crystal & symmetry & system & theory & remark & result \\
\hline
IrMo$_2$Si$_3$ & P4/mmm & (110) in-plane biaxial strain of +3% & PET-OMat-S (machine-learned potential) & - & strain energy per atom 18.69 meV per atom; direction-averaged in-plane stress σ$_{ip}$ (positive for tension) 6.439 GPa \\
LaCuSnS3 & P21/m & -1% biaxial strain in the (001) plane & r²SCAN & doubtful: it relaxed to a cell whose proportions differ from the given one's by over 8% & strain energy per atom 0.657 meV per atom; direction-averaged in-plane stress σ$_{ip}$ (positive for tension) -0.424 GPa \\
AlBN$_2$ & Pmc2$_1$ & (001) in-plane biaxial strain of -1% & r²SCAN & - & strain energy per atom 3.324 meV per atom; direction-averaged in-plane stress σ$_{ip}$ (positive for tension) -6.253 GPa \\
BeO & P42/mnm & +2.4% biaxial strain in the (100) plane, other dimensions held & Tersoff (force field) & - & strain energy per atom 14.23 meV per atom; direction-averaged in-plane stress σ$_{ip}$ (positive for tension) 11.15 GPa \\
BaMgAg2V2O8 & P-3 & +1.5% uniaxial strain along [1-100] & r²SCAN & - & strain energy per atom 0.977 meV per atom; σ (uniaxial, tension positive) 1.532 GPa \\
AlLuO$_6$Y$_2$ & R$\bar{3}$ & +2% (10$\bar{1}$0) biaxial strain, out-of-plane dimension fixed & GGA-PBEsol & - & strain energy per atom 9.349 meV per atom; direction-averaged in-plane stress σ$_{ip}$ (positive for tension) 5.976 GPa \\
Mg$_5$SSe$_4$ & I4/mmm & (001) in-plane biaxial strain of -0.75% & BEEF-vdW & - & strain energy per atom 0.982 meV per atom; direction-averaged in-plane stress σ$_{ip}$ (positive for tension) -1.026 GPa \\
Mg$_3$O$_8$V$_2$ & Cmce & (100) in-plane biaxial strain of +1.5% & GGA-PBEsol & - & strain energy per atom 3.630 meV per atom; direction-averaged in-plane stress σ$_{ip}$ (positive for tension) 3.466 GPa \\
Al$_2$S$_4$Sr & I422 & (110) in-plane biaxial strain of -1.6% & GGA-PBEsol & - & strain energy per atom 3.685 meV per atom; direction-averaged in-plane stress σ$_{ip}$ (positive for tension) -1.659 GPa \\
LuScTe2BrCl & Pmm2 & +3% biaxial strain in the (001) plane, other dimensions held & rVV10 & - & strain energy per atom 15.84 meV per atom; direction-averaged in-plane stress σ$_{ip}$ (positive for tension) 2.502 GPa \\
ScNbO4 & C2/m & +2.4% biaxial strain in the (001) plane, other dimensions held & MACE-MPA-0 (machine-learned potential) & - & strain energy per atom 17.58 meV per atom; direction-averaged in-plane stress σ$_{ip}$ (positive for tension) 7.813 GPa \\
Ag$_5$BrI$_4$ & I4/mmm & +2% (110) biaxial strain, out-of-plane dimension fixed & GGA-PBEsol & - & strain energy per atom 6.434 meV per atom; direction-averaged in-plane stress σ$_{ip}$ (positive for tension) 1.838 GPa \\
AgCuIn$_2$Se$_4$ & I$\bar{4}$ & applied [001]–[100] shear of +4.5% & optPBE-vdW & - & strain energy per atom 3.688 meV per atom; shear stress component 0.962 GPa \\
BiF$_6$K$_2$Rb & R3 & (11$\bar{2}$0) in-plane biaxial strain of +2% & LDA & - & strain energy per atom 1.590 meV per atom; direction-averaged in-plane stress σ$_{ip}$ (positive for tension) 0.644 GPa \\
LiNbO$_2$ & P6$_3$/mmc & uniaxial strain ε = +3% along [11$\bar{2}$0] & optPBE-vdW & - & strain energy per atom 9.424 meV per atom; σ (uniaxial, tension positive) 10.41 GPa \\
As$_3$In$_4$Sb & R3m & (0001) in-plane biaxial strain of -0.5% & GGA-PBEsol & - & strain energy per atom 0.495 meV per atom; direction-averaged in-plane stress σ$_{ip}$ (positive for tension) -0.536 GPa \\
perovskite LaLuO$_3$ & - & (001) in-plane biaxial strain of -1% & r²SCAN & - & strain energy per atom 2.352 meV per atom; direction-averaged in-plane stress σ$_{ip}$ (positive for tension) -2.613 GPa \\
CdMgS$_3$Zn & R3m & uniaxial strain ε = -1% along [11$\bar{2}$0] & SevenNet-0 (machine-learned potential) & - & strain energy per atom 0.413 meV per atom; σ (uniaxial, tension positive) -0.568 GPa \\
A15 GeNb$_3$ & Pm$\bar{3}$n & uniaxial strain ε = +0.75% along [110] & HSE & doubtful & strain energy per atom -2.280 meV per atom \\
Cd$_6$S$_3$SeTe$_2$ & C2 & applied [100]–[010] shear of +1.2% & PET-OMAD-S+D3(BJ) (machine-learned potential) & - & strain energy per atom 0.247 meV per atom; shear stress component 0.227 GPa \\
AsPPdRb$_2$ & P2$_1$/m & (001) in-plane biaxial strain of -2.4% & r²SCAN & - & strain energy per atom 3.357 meV per atom; direction-averaged in-plane stress σ$_{ip}$ (positive for tension) -0.789 GPa \\
Al$_2$GaNP$_2$ & P3m1 & (0001) in-plane biaxial strain of +0.5% & r²SCAN & - & strain energy per atom 0.557 meV per atom; direction-averaged in-plane stress σ$_{ip}$ (positive for tension) 1.116 GPa \\
OSrTeZn & P6$_3$mc & (10$\bar{1}$0) in-plane biaxial strain of -0.75% & r²SCAN & - & strain energy per atom 0.758 meV per atom; direction-averaged in-plane stress σ$_{ip}$ (positive for tension) -0.697 GPa \\
CsRbTe & P4/nmm & +3% biaxial strain in the (001) plane, other dimensions held & PBEsol+D3(BJ)-ATM & - & strain energy per atom 8.247 meV per atom; direction-averaged in-plane stress σ$_{ip}$ (positive for tension) 0.829 GPa \\
AlGa2P2Sb & Cm & -1% biaxial strain in the (100) plane & AM05 & - & strain energy per atom 2.230 meV per atom; direction-averaged in-plane stress σ$_{ip}$ (positive for tension) -1.554 GPa \\
GaAl4N2As3 & R3m & +1.5% biaxial strain in the (0001) plane, other dimensions held & PET-MAD-S 1.6 (machine-learned potential) & - & strain energy per atom 4.860 meV per atom; direction-averaged in-plane stress σ$_{ip}$ (positive for tension) 2.889 GPa \\
C15 NbCo2 & Fd-3m & +3% biaxial strain in the (001) plane, other dimensions held & MACE-MPA-0 (machine-learned potential) & - & strain energy per atom 32.78 meV per atom; direction-averaged in-plane stress σ$_{ip}$ (positive for tension) 12.78 GPa \\
scheelite-type CaMoO4 & I41/a & +2% biaxial strain in the (001) plane, other dimensions held & r²SCAN & - & strain energy per atom 6.427 meV per atom; direction-averaged in-plane stress σ$_{ip}$ (positive for tension) 3.720 GPa \\
rock-salt NaF & Fm-3m & -3% biaxial strain in the (111) plane & PET-OMat-S+D3(BJ) (machine-learned potential) & - & strain energy per atom 6.999 meV per atom; direction-averaged in-plane stress σ$_{ip}$ (positive for tension) -3.221 GPa \\
Se$_2$Te & C2 & uniaxial strain ε = +0.8% along [010] & optPBE-vdW & doubtful: it relaxed to a cell whose proportions differ from the given one's by over 8% & strain energy per atom 0.068 meV per atom; σ (uniaxial, tension positive) 0.117 GPa \\
Ca$_3$S$_8$SnSr$_3$ & R$\bar{3}$m & uniaxial strain ε = +3% along [11$\bar{2}$0] & r²SCAN+D3(BJ)-ATM & - & strain energy per atom 5.196 meV per atom; σ (uniaxial, tension positive) 2.125 GPa \\
Cd$_2$Rb$_2$S$_4$Sr & C2/m & (001) in-plane biaxial strain of +2% & GGA-PBEsol & - & strain energy per atom 4.403 meV per atom; direction-averaged in-plane stress σ$_{ip}$ (positive for tension) 1.227 GPa \\